DFT results

[HSE06@PBE] sodium lithium chloride (NaLiCl2) (space group R-3m, #166), (11-20) facet, 7.5 Å thick film: theoretical Eg = 6.1 eV